diamond-cubic Ge (Fd-3m), Se on Ge's site, at the measured lattice, charge 0, atom: Ge with 3 Ge at 2.44 Å and 1 Se at 2.58 Å, 2.6 Å from the defect by r2SCAN => ground-state Bader charge of Ge 0.13 e, defect-induced change in the Bader charge on germanium 0.13 e